Task: estimate the ωB97M-V//ωB97X-D3(BJ) result for the gas-phase dissociative ionization e⁻ + MgCp → Mg + Cp⁺ + 2 e⁻ (remark: not checked against measurements; unsure, as CCSD(T) disagrees).
Answer: thermochemical threshold energy at 0 K 10.03 eV

Q: What does PBEsol ΔSCF on r²SCAN+rVV10 geometries give for a C atom (in C10H24MoN3; bonded to N and 3 C; one of 2 alike) of the adsorbed product of the step O-H* + Mo(NtBu)2(NMe2)2 → O-Mo(NtBu)2(NMe2)* + HNMe2 on low-cristobalite SiO2 (101) facet terminated by single silanols at 4.9/nm² (θ = 0.61 nm⁻²) (remark: its lab check passed, but had no case like this; the product may have lower forms)?
A: The core-level C 1s binding energy (from the vacuum level of the adsorbate-free surface, calibrated to one measured line) is 291.31 eV.

Q: What does r²SCAN+rVV10 give for the reaction HBr(g) → HBr(surface, split or whole) on rearranged clean β-Ga2O3(010) + 0.7 adsorbed HBr per nm² (1.37 nm^2 surface supercell) (remark: not checked against measurements)?
A: The mean reaction energy (from zero up to this coverage) is -2.57 eV.

Q: What does PBE0-D3(BJ)//ωB97X-D3(BJ) give for gaseous SiI4 (name: silicon tetraiodide) (remark: not checked against measurements)?
A: The adiabatic ionization energy (the cation is rearranged) is 8.97 eV, the vertical electron affinity is 1.04 eV, the adiabatic electron affinity is 1.86 eV and the anion vertical detachment energy is 2.74 eV.